{"formula": "monoclinic Na3AlS3", "sg": "C2", "xc": "r²SCAN+rVV10", "ρ [g cm⁻³]": 2.05, "decomposition energy ΔEd (compound minus competing phases) [meV atom⁻¹]": 33, "E_coh per atom [eV per atom]": 3.71}
{"formula": "SrHgO2", "sg": "R-3m", "xc": "r²SCAN+U", "ρ [g cm⁻³]": 6.58, "decomposition energy ΔEd (compound minus competing phases) [meV atom⁻¹]": -161}
{"formula": "tetragonal Rb4KAu5", "sg": "I4/m", "xc": "GGA-PBE", "ρ [g cm⁻³]": 5.13, "E_coh per atom [eV per atom]": 2.17}
{"formula": "PtBe5", "sg": "P63mc", "xc": "r²SCAN", "ρ [g cm⁻³]": 7.53, "decomposition energy ΔEd (compound minus competing phases) [meV atom⁻¹]": 13, "E_coh per atom [eV per atom]": 4.58}
{"formula": "orthorhombic Na2PbS2", "sg": "Pbcn", "xc": "r²SCAN+rVV10", "ρ [g cm⁻³]": 4.30, "E_coh per atom [eV per atom]": 3.26}
{"formula": "triclinic NiMn2F6", "sg": "P-1", "xc": "r²SCAN+U", "ρ [g cm⁻³]": 4.21}
{"formula": "Li7Sc3Zr3S13", "sg": "P3m1", "xc": "r²SCAN", "ρ [g cm⁻³]": 3.07, "decomposition energy ΔEd (compound minus competing phases) [meV atom⁻¹]": 51, "E_coh per atom [eV per atom]": 4.85, "electronic DOS g(EF) [per eV per atom]": 0.20}
{"formula": "YC2O4Cl3", "sg": "C2/m", "xc": "r²SCAN+rVV10", "ρ [g cm⁻³]": 2.29, "decomposition energy ΔEd (compound minus competing phases) [meV atom⁻¹]": 84, "E_coh per atom [eV per atom]": 5.33}
{"formula": "BaCrAs", "sg": "P4/nmm", "xc": "r²SCAN", "ρ [g cm⁻³]": 5.61, "decomposition energy ΔEd (compound minus competing phases) [meV atom⁻¹]": 110, "E_coh per atom [eV per atom]": 3.57, "electronic DOS g(EF) [per eV per atom]": 0.07}
{"formula": "triclinic CuVF7", "sg": "P-1", "xc": "r²SCAN+U", "ρ [g cm⁻³]": 3.64, "decomposition energy ΔEd (compound minus competing phases) [meV atom⁻¹]": 42}
{"formula": "cubic ScCuGe", "sg": "F-43m", "xc": "r²SCAN", "ρ [g cm⁻³]": 5.82, "decomposition energy ΔEd (compound minus competing phases) [meV atom⁻¹]": 75, "E_coh per atom [eV per atom]": 4.57, "electronic DOS g(EF) [per eV per atom]": 0.10}
{"formula": "orthorhombic Mn2FeSn3", "sg": "Cmmm", "xc": "r²SCAN", "ρ [g cm⁻³]": 7.47, "decomposition energy ΔEd (compound minus competing phases) [meV atom⁻¹]": 18, "E_coh per atom [eV per atom]": 3.50, "electronic DOS g(EF) [per eV per atom]": 0.38}